optB88-vdW gives chalcopyrite CdSnP2 (space group I-42d) a GH of 27.28 GPa, a Young's modulus (Voigt–Reuss–Hill average) of 70.42 GPa, a second-order elastic constant C11 of 80.68 GPa, a second-order elastic constant C12 of 45.66 GPa, a second-order elastic constant C13 of 43.82 GPa and a second-order elastic constant C33 of 77.28 GPa.
HISS predicts that S substituting for N (next to 3 Mo and 2 Zr) in ZrMoN2 (space group P-6m2) (1 in 16) has a density of states within about 0.4 eV of the Fermi energy of 0.270 states/eV per atom.
MACE-MPA-0 (machine-learned potential) gives Ti4CO3 (space group No. 221) an incompressibility of 241 GPa.
DFT-PBEsol gives CaCuPtGe2 (space group I-4m2) (remark: without LO-TO splitting) a highest phonon wavenumber at q = 0 (without LO–TO splitting) of 243 cm^-1.